With r²SCAN, we obtain for an O atom (bonded to 1 Ga and 2 Zn; 3.92 Å from the defect) at an O vacancy holding two H (charge 0; as two H on metals; the missing O was bonded to 3 In and 1 Ga; nearest metals Ga at 1.9 Å, In at 2.3 Å, In at 2.4 Å, In at 2.8 Å and In at 3.6 Å) in amorphous InGaZnO<sub>4</sub> with a low mass density of 5.53 g cm⁻³ (remark: not checked against measurements; a learned potential made the glass; includes a lasting rearrangement of the glass; with the core hole its sign may differ) an O 1s XPS binding energy shift (initial-state approximation) referenced to the mean of all O sites in the defect-free film of -0.25 eV and an O 1s binding energy shift without final-state effects, relative to the same atom in the absence of the defect of -0.19 eV.